Simulation summary

DFT-r2SCAN predicts that the (010) surface of zirconium titanium oxide (ZrTi3O8) in P2/c, #13 has an Ead of NH3 on a metal(loid) cation of -1.37 eV. r2SCAN+U gives the (001) surface of Ti8Nb3SbO26 in P2/m (on: cation) an Ead of NH3 on a metal(loid) cation of -1.14 eV.